- NbAs (I41md), free-standing 2.95 nm thick (001) film, 20 atomic layers, unlike faces with the top one Nb-terminated: PBEsol on rescaled r2SCAN geometries (remark: not checked against measurements) E − E$_{bulk}$ per atom at 0 K 0.162 eV atom⁻¹, energy relative to bulk, normalised to the nominal surface area (T = 0 K) 2.19 J m-2
- chlorinated alpha-Al$_2$O$_3$(0001), terminal Cl at 5.1 per nm² and bridging OH at 5.1 per nm², reaction O-H* + AlCl3 → O-AlCl2* + HCl (first ligand exchange), A$_{cell}$ = 1.37 nm²: r2SCAN+rVV10 net change over the step in the simulation cell's out-of-plane dipole (positive outwards, initial surface to final surface, any gas-phase product removed) 0.18 e Å
- a-In-Ga-O (cation ratio In:Ga = 1:2), O atom (bonded to 1 In and 2 Ga at 1.88 to 2.15 Å), pristine, quenched model 3: HSE06 on r2SCAN geometries (remark: such values missed their lab check; a learned potential made the glass; the sign means little, as η is near 1) ¹⁷O quadrupole coupling C_Q (eQV_zz/h) 5.25 MHz
- aqueous cleavage of the Zn-O bond of Zn(OH)(H2O)2-OZn(OH)(H2O)2 (a cluster model of an oxide of In, Ga, Zn or Sn, such as IGZO or ITO) by two HF, 3 additional explicit water molecules, 1 M preassociated etchant, incoming ligand binds to the metal first: r2SCAN-D4/SMD//B3LYP-D4 (remark: this method missed its lab check; the change with temperature is unreliable; the metal has fewer neighbors than in many solids, so may react far more easily than its film; the metal may hold too few waters; ωB97M-V's barriers on metals are below measured ones; forms with a further bridge, which can be much lower, were left out) decadic logarithm of the Eyring–Polanyi rate per bond in s⁻¹ at 80 °C with the pre-formed etchant complex at 1 mol dm⁻³ 7.3
- EtNH2 adsorbed on Si(111), with one H on each top Si atom, associative (non-dissociative) adsorption at 0.87 nm⁻²: r2SCAN+rVV10 (remark: not checked against measurements) adsorption energy, negative when adsorption is favourable -0.23 eV
- hydroxylated anatase TiO$_2$(001) surface (4.7 terminal OH/nm²), C atom (in C9H24N3Ti; bonded to 3 H and N; one of 3 alike) of the adsorbed product of the step O-H* + Ti(NEtMe)4 → O-Ti(NEtMe)3* + HNEtMe, coverage = 0.78/nm2: r2SCAN+rVV10 (remark: the real surface's full reconstruction is left out; the product may have lower forms) shortest C–H bond 1.09 angstrom, largest bond length d(C–H) 1.10 angstrom, bond distance R(C–N) 1.45 angstrom, height h above the top non-H atom of the adsorbate-free slab 2.0 angstrom
- gas-phase abstraction Ti(CH3CH(CH3)O)4 + OH → Ti(CH3CH(CH3)O)3(CH3C(CH3)O) + H2O: ωB97M-V//ωB97X-D3(BJ) (remark: this method missed its lab check on transition metals' reaction enthalpies) ΔH$_{rxn}$ at 298 K -114.0 kJ mol⁻¹, reaction Gibbs energy Δ$_r$G at 100 °C and 1 bar -120.0 kJ mol⁻¹, reaction Gibbs energy Δ$_r$G at 200 °C and 1 bar -122.0 kJ mol⁻¹, reaction Gibbs energy Δ$_r$G at 300 °C and 1 bar -124.1 kJ mol⁻¹, reaction Gibbs energy Δ$_r$G at 400 °C and 1 bar -126.3 kJ mol⁻¹
- amorphous oxide with a metal composition of In:Ga:Zn = 1:4:1, Ga atom (bonded to 5 O at 1.83 to 2.18 Å), pristine, quenched model 7: DFT (r2SCAN) (remark: such values missed their lab check; a learned potential made the glass) NQCC C_Q for Ga-71 -31.9 MHz, EFG tensor asymmetry 0.44
- monoclinic ZrO2 (P21/c), Ru on Zr's site, charge -1, spin 1/2, about C1 symmetry, nucleus: O with 3 Zr at 2.09 to 2.15 Å, 2.72 Å from the atom with the most spin: PBEsol on HSE06 geometries Fermi contact hyperfine coupling a$_{iso}$ of ¹⁷O -23.0 MHz, anisotropic part b of the ¹⁷O hyperfine interaction (A∥ = a$_{iso}$ + 2b) -7.07 MHz, ¹⁷O quadrupolar coupling constant C$_Q$ 1.01 MHz, integrated spin magnetization in the atom's Voronoi volume 0.051 electrons
- decomposition of adsorbed IrO(CH$_2$CHCHCH$_2$) to adsorbed IrO and adsorbed CH$_2$CHCHCH$_2$ on the Ir(100) surface: harmonic transition-state theory on optB88-vdW//rev-vdW-DF2 (remark: the same calculation in rev-vdW-DF2 missed its lab check on barriers; the surface itself rearranges; only an estimate, as no saddle converged) log10(k$_f$/s⁻¹) at 200 °C 1.6, log10(k$_f$/s⁻¹) at 300 °C 3.5, log10(k$_f$/s⁻¹) at 400 °C 4.7, log10(k$_{rev}$/s⁻¹) at 300 °C, per site at unit coverages -6.3
- bare β-Si3N4(0001), surface Si atom (bonded to 3 N, and to N of the adsorbate; 0.2 Å below the adsorbate-free surface's top heavy atom; one of 2 alike) beside reacted HfCp(NMe2)3 (split into C11H22HfN3 (on N and Si) and H (on N)), coverage 0.67 per nm²: HSE06 ΔSCF on r2SCAN+rVV10 geometries (remark: its lab check passed, but had no case like this; the surface is metastable, as it has a lower form; other products may be lower) BE(Si 2p3/2) relative to E$_{vac}$ of the surface prior to adsorption (single-line experimental calibration) 106.41 eV, E$_B$(Si 2p3/2) − E$_B$(substrate Si 2p3/2) -0.40 eV
- surface reaction Al(N(CH$_3$)$_2$)2Cl(ads) → Al(N(CH$_3$)$_2$)Cl(ads) + N(CH$_3$)$_2$(ads) on Ni$_2$Al$_3$(10$\bar{1}$1) with Al termination: rev-vdW-DF2 Al-N bond length in the transition state (breaking bond) 3.02 angstrom, ν$_{imag}$ of the transition state (magnitude, slab frozen) 106 cm^-1, total net Bader charge of the adsorbed species in the TS geometry -1.42 e, ZPE correction to the forward barrier -0.07 eV
- GaF$_3$(01$\bar{1}$2) surface at a six-coordinate site, ligand transfer F* + TiCl4 → Cl* + TiFCl3, which hands Cl to a top Ga atom (originally bonded to 6 F), 2.01 nm² slab cell: r2SCAN+rVV10 (remark: not checked against measurements) energy of the deepest minimum found relative to the separated reactants -2.13 eV, ΔE$_{reaction}$, most strongly bound state found to noninteracting products 1.87 eV
- HfZrO$_4$ (Pc), Y replacing Hf (Y$_{Hf}$), polar orthorhombic phase, Hf and Zr in alternate (001) planes, charge 0, spin 1/2, about C1 symmetry, nucleus: O with 2 Hf at 2.06 to 2.12 Å and 1 Zr at 2.18 Å, 2.7 Å from the atom with the most spin: hybrid DFT (HSE06) (remark: a lower, rearranged state exists; the defect's images may have set the spin's place) Fermi contact hyperfine coupling a$_{iso}$ of ¹⁷O -6.37 MHz, anisotropic part b of the ¹⁷O hyperfine interaction (A∥ = a$_{iso}$ + 2b) -7.30 MHz, ¹⁷O quadrupolar coupling constant C$_Q$ 1.01 MHz, asymmetry parameter of the electric-field-gradient (EFG) tensor 0.60, integrated spin magnetization in the atom's Voronoi volume 0.041 electrons, net s-electron spin within the atom's projector augmented-wave sphere 0.001 electrons
- B3-type AlN with cation-site occupancies of 25% Be and 25% Sn, fully relaxed, single Al$_{24}$Be$_{12}$Sn$_{12}$N$_{48}$ SQS: DFT (PBEsol) (remark: the same calculation in HSE06 missed its lab check) calculated band gap E$_g$ (counting any defect levels) 1.57 eV
- O-covered Ta(110) at a coverage of 13.0 O atoms/nm², starting from the clean surface, removal of one surface atom as TaO2(g), 0.92 nm² slab cell: r2SCAN+rVV10 (remark: not checked against measurements; an upper bound) lowest removal energy found among the sites, with any ligands supplied by the surface 8.36 eV